Computed values

According to r²SCAN, GaNi$_2$Lu$_2$ (Immm, #71) has an incompressibility of 110 GPa. According to r²SCAN, ThCe$_3$O$_8$ (Cmmm, #65) has a shear elastic modulus of 81 GPa and a tensile modulus of 213 GPa. According to r²SCAN, Sr$_2$Ru$_3$O$_{10}$H (Cm, #8) has a ΔH$_f$ of -1.68 eV/atom. At the r2SCAN+rVV10 level, SnPbS$_2$ (P2$_1$/m, #11) shows a calculated VBM–CBM gap of 1.00 eV. When SnPbS2 (Pnma) is measured, the optical gap is 1.05 eV.